{"formula": "pristine W(110) after an uptake of 10.6 O atoms nm⁻²", "case": "recoil ejection of W from the surface, 0 K, 0.85 nm² cell, one trajectory: W kicked outward along the normal with 17.97 eV, 10 W-W and 3 W-O bonds to the surface, 1.16 Å below the topmost atom", "xc": "r²SCAN molecular dynamics", "instantaneous Ek of W in the surface-normal direction at 107.4 fs [eV]": 4.29, "instantaneous Ek of W in the surface-normal direction at 132.34 fs [eV]": 2.99, "instantaneous Ek of W in the surface-normal direction at 164.15 fs [eV]": 2.26, "instantaneous Ek of W in the surface-normal direction at 198.2 fs [eV]": 1.96, "instantaneous Ek of W in the surface-normal direction at 233.77 fs [eV]": 1.83}